First-principles data

1. zinc diffusion along the CSL heterointerface of Cu(111) and Ti(0001), 4:3 surface unit cells, twist angle 30°, in-plane strain in Ti of -0.6% and -0.6%: RPBE (remark: the same calculation in r2SCAN missed its lab check; an idealized interface) ΔE_seg (reference: most stable solute site in bulk Cu, negative = segregation favored) -0.03 eV
2. fcc Cu Σ13 (431)[-111] symmetric tilt GB with Ta at the boundary, GB solute coverage = 1.02 atoms nm⁻²: DFT (PBEsol) (remark: the same calculation in r2SCAN missed its lab check) segregation energy at the most stable site, relative to the most stable site in bulk Cu (negative = bound) -0.82 eV